{"compound": "K2NaTaSe6", "space_group": "P-42m", "method": "DFT (r2SCAN)", "formation energy per atom [eV per atom]": -0.9}
{"compound": "Fe2Ca3O5I2", "space_group": "I4/mmm, tetragonal", "method": "DFT (r2SCAN)", "formation energy per atom [eV per atom]": -2.3}
{"compound": "CuSBr", "space_group": "P21/c, monoclinic", "method": "r²SCAN+D4", "formation energy per atom [eV per atom]": -0.2}
{"compound": "NiK3Cl5", "space_group": "P63/mcm, hexagonal", "method": "r²SCAN+U", "formation energy per atom [eV per atom]": -1.8}
{"compound": "NiB2O4", "space_group": "C2", "method": "r²SCAN+U", "formation energy per atom [eV per atom]": -2.2}
{"compound": "Sc3SiC", "space_group": "Pm-3m, cubic", "method": "DFT (r2SCAN)", "formation energy per atom [eV per atom]": -0.8}
{"compound": "Zn5Li6O8", "space_group": "Pmm2, orthorhombic", "method": "DFT (r2SCAN)", "formation energy per atom [eV per atom]": -1.8}
{"compound": "CaHfF6", "space_group": "Cmcm", "method": "hybrid DFT (HSE06)", "formation energy per atom [eV per atom]": -4.0}